Calculated properties

Task: estimate the r²SCAN on r²SCAN+rVV10 geometries result for a C atom (in C4H10AlO3; bonded to 3 H and C) of the adsorbed product of the step O-AlEt2* + O3 → O-AlEt(CH2CH2-OOOH)* (earlier: AlEt3 monomer binds at O-H and loses Et as C2H6) on hydroxyl-covered (0001) face of alpha-Al<sub>2</sub>O<sub>3</sub> bearing 15.3 bridged OH groups per square nanometre (surface coverage 0.73 nm⁻²) (remark: the product may have lower forms).
Answer: ground-state Bader charge of C 0.06 e, Bader charge of C with the core hole (hole charge included) -1.08 e and extra electrons in the adsorbate's Bader volumes with the core hole relative to the ground state (overestimate of charge transfer) 0.08